## ordered Ge₀.₂₅Si₀.₇₅C (#156), -1.5% biaxial (0001) strain at constant perpendicular cell length
GW (G0W0@PBEsol) results
calculated minimum vertical band gap: 4.225 eV